{"formula": "Ca2Ga7Ge", "sg": "P-4m2", "xc": "r²SCAN+D3(BJ)", "density of states within about 0.4 eV of the Fermi energy [states/eV per atom]": 0.238}
{"formula": "Ga₃PAsSb", "sg": "Pm, monoclinic", "case": "Si incorporated on the Ga sublattice (site 6 of 6), 1 in every 12 substituted", "xc": "SOGGA", "calculated ε(lowest unoccupied) − ε(highest occupied) [eV]": 0.000}
{"formula": "Ge₂SnF₈", "case": "neutral F monovacancy (site 1 of 3) in a sheet, supercell size: 33 atoms", "xc": "LDA", "remark": "doubtful", "E_vac − E_CBM [eV]": 5.63}
{"formula": "BiSb5Se2Te7", "sg": "P3m1", "case": "neutral Te-on-Sb antisite (site 4 of 5), 45-atom cell, from the pure elements", "xc": "r²SCAN+D3(BJ)", "defect formation enthalpy ΔHf [eV]": 1.20}
{"formula": "Zr₃ZnO", "sg": "Cmcm, orthorhombic", "xc": "PBEsol", "calculated VBM–CBM gap [eV]": 0.00}
{"formula": "AcOBr", "sg": "P4/nmm, tetragonal", "case": "(100) surface, t_film = 6.4 Å", "xc": "r²SCAN+D3(BJ)-ATM", "E_vac − E_CBM [eV]": 1.35}
{"formula": "CsKPtTe₂", "sg": "Imm2, orthorhombic", "xc": "mBJ", "remark": "doubtful", "electron effective mass m* [m_e]": 0.62}
{"formula": "ZnWF₆", "sg": "R3̄, rhombohedral", "xc": "OFR2", "density of states within about 0.4 eV of the Fermi energy [states/eV per atom]": 1.007}
{"formula": "Rh₄NiZn", "sg": "C2/m, monoclinic", "xc": "PET-OMat-S (machine-learned potential)", "remark": "without LO-TO splitting", "ω_max(Γ) [cm⁻¹]": 239}
{"formula": "InGaSTe", "case": "sheet", "xc": "PBEsol", "remark": "doubtful", "E_vac − E_CBM [eV]": 4.44}
{"formula": "ordered HfS₁.₅Te₀.₅", "sg": "C2/m, monoclinic", "case": "nanosheet, 2-layer", "xc": "r²SCAN+D3(BJ)", "ionization potential (IP) [eV]": 5.17}
{"formula": "Y₃Pt₂Ni", "sg": "P2₁/m, monoclinic", "case": "neutral Pt monovacancy (next to 2 Ni and 7 Y), 24-atom supercell, referenced to the pure elements", "xc": "r²SCAN", "defect formation enthalpy ΔHf [eV]": 3.14}
{"formula": "TiTaNb₃", "sg": "P1̄, triclinic", "xc": "PBEsol", "density of states within about 0.4 eV of the Fermi energy [states/eV per atom]": 1.416}
{"formula": "Nb₃B₂", "sg": "P4/mbm, tetragonal", "case": "Zn incorporated on the Nb sublattice (12-fold site), 1 in every 18 substituted", "xc": "r²SCAN", "substitution energy [eV]": 1.03}
{"formula": "ordered Sr₂Si₀.₅Ge₀.₅F₈", "sg": "C2/m, monoclinic", "xc": "r²SCAN", "remark": "doubtful", "hole effective mass (harmonic mean over directions) [m_e]": 2.735}
{"formula": "Sc₂RuNi", "sg": "P4/mmm, tetragonal", "xc": "BEEF-vdW", "density of states within about 0.2 eV of the Fermi energy [states/eV per atom]": 0.429}